DFT results

Task: estimate the SevenNet-0 (machine-learned potential) result for tetragonal Sc2CrAg in P4/mmm.
Answer: lowest optical-branch frequency at the BZ center (negative for an imaginary mode) 101.0 cm⁻¹

Task: estimate the PET-OMat-S (machine-learned potential) result for tetragonal Ti2RuNi2Al5 in P4/mmm.
Answer: lowest optical-branch frequency at the BZ center (negative for an imaginary mode) 90.15 cm⁻¹

Task: estimate the GGA-PBEsol result for tetragonal HfPdMn in I4mm (remark: not the ground state).
Answer: lowest optical-branch frequency at the BZ center (negative for an imaginary mode) 136.6 cm⁻¹

Task: estimate the PET-OMat-S (machine-learned potential) result for hexagonal Fe2Co7 in P-62m.
Answer: lowest optical-branch frequency at the BZ center (negative for an imaginary mode) -106.0 cm⁻¹

Task: estimate the r²SCAN result for trigonal Ba2EuSb2 in P-3m1.
Answer: lowest optical-branch frequency at the BZ center (negative for an imaginary mode) 57.30 cm⁻¹

Q: What does DFT-LDA give for orthorhombic TaCoIrNi in Pmmm?
A: The lowest optical-branch frequency at the BZ center (negative for an imaginary mode) is 126.6 cm⁻¹.

Task: estimate the PET-OMAD-S (machine-learned potential) result for cubic LuPt2Al in Fm-3m.
Answer: lowest optical-branch frequency at the BZ center (negative for an imaginary mode) 58.07 cm⁻¹

Q: What does PET-MAD-S 1.6 (machine-learned potential) give for V4GaPb in P4/mmm?
A: The lowest optical-branch frequency at the BZ center (negative for an imaginary mode) is 90.29 cm⁻¹.

Q: What does PET-OMat-S (machine-learned potential) give for rhombohedral Pb3Si4C3 in R3m?
A: The lowest optical-branch frequency at the BZ center (negative for an imaginary mode) is 17.64 cm⁻¹.

Q: What does MACE-MPA-0+D3(BJ) (machine-learned potential) give for triclinic As4SeO7 in P-1?
A: The lowest optical-branch frequency at the BZ center (negative for an imaginary mode) is 39.65 cm⁻¹.

Q: What does SevenNet-0 (machine-learned potential) give for monoclinic Cu2HgPbSeTe3 in Cm?
A: The lowest optical-branch frequency at the BZ center (negative for an imaginary mode) is 25.26 cm⁻¹.

Task: estimate the MACE-MPA-0+D3(BJ) (machine-learned potential) result for rhombohedral C4H6N4O4 in R-3 (P = 2 GPa).
Answer: lowest optical-branch frequency at the BZ center (negative for an imaginary mode) 43.65 cm⁻¹

Task: estimate the EAM (force field) result for FeCu in P4/mmm.
Answer: lowest optical-branch frequency at the BZ center (negative for an imaginary mode) 169.5 cm⁻¹

Task: estimate the MACE-MPA-0 (machine-learned potential) result for tetragonal NbMnNi2 in I4/mmm.
Answer: lowest optical-branch frequency at the BZ center (negative for an imaginary mode) 157.7 cm⁻¹

Q: What does PET-OMAD-S (machine-learned potential) give for B4N3P in Amm2?
A: The lowest optical-branch frequency at the BZ center (negative for an imaginary mode) is 285.3 cm⁻¹.

Q: What does r²SCAN give for tetragonal MnFeAu4Ga2 in P4/mmm?
A: The lowest optical-branch frequency at the BZ center (negative for an imaginary mode) is 21.34 cm⁻¹.

Q: What does PET-OMAD-S (machine-learned potential) give for cubic ordered Hf3Ge0.5Si0.5 in Pm-3?
A: The lowest optical-branch frequency at the BZ center (negative for an imaginary mode) is 67.67 cm⁻¹.

Q: What does GGA-PBEsol give for tetragonal Fe7Ir in P4/mmm?
A: The lowest optical-branch frequency at the BZ center (negative for an imaginary mode) is 145.3 cm⁻¹.

Q: What does PET-OMat-S (machine-learned potential) give for YCuC in P42/mmc?
A: The lowest optical-branch frequency at the BZ center (negative for an imaginary mode) is 67.92 cm⁻¹.

Q: What does SevenNet-l3i5 (machine-learned potential) give for TiCo6Al5 in Cmmm?
A: The lowest optical-branch frequency at the BZ center (negative for an imaginary mode) is 135.3 cm⁻¹.

Task: estimate the SevenNet-l3i5 (machine-learned potential) result for Ni5GaP in P4/mmm.
Answer: lowest optical-branch frequency at the BZ center (negative for an imaginary mode) 121.8 cm⁻¹

Q: What does rVV10 give for triclinic C18H18Br2N2O2 in P-1 (P = 1 GPa)?
A: The lowest optical-branch frequency at the BZ center (negative for an imaginary mode) is 43.63 cm⁻¹.

Task: estimate the PET-OMAD-S (machine-learned potential) result for cubic La3RuSi in Pm-3m.
Answer: lowest optical-branch frequency at the BZ center (negative for an imaginary mode) -82.41 cm⁻¹

Task: estimate the PET-MAD-S 1.6 (machine-learned potential) result for rhombohedral KAsSeTe in R3m.
Answer: lowest optical-branch frequency at the BZ center (negative for an imaginary mode) 37.72 cm⁻¹